Computed values

binary-encounter-Bethe (BEB) theory on G0W0 levels//ωB97X-D3(BJ) predicts that gaseous Hf(OMe)4(OH2) (name: aquatetramethoxohafnium) (remark: not checked against measurements) has a maximum total EI cross section of 27.0 Å² and a position of the maximum in the electron ionisation cross-section of 82 eV.
binary-encounter-Bethe (BEB) theory on Hartree-Fock orbitals with an ωB97M-V threshold predicts that gaseous BH2(NH3) (name: amminedihydridoboron) (remark: this method missed its lab check) has a maximum total EI cross section of 6.67 Å².
binary-encounter-Bethe (BEB) theory on G0W0 levels//ωB97X-D3(BJ) predicts that gaseous SiHBr2I (name: dibromoiodosilane) (remark: this method missed its lab check) has a maximum total EI cross section of 17.2 Å².
binary-encounter-Bethe (BEB) theory on Hartree-Fock orbitals with an ωB97M-V threshold predicts that gaseous Si(nBu)Cl3 (name: butyltrichlorosilane) (remark: this method missed its lab check) has a maximum total EI cross section of 21.6 Å².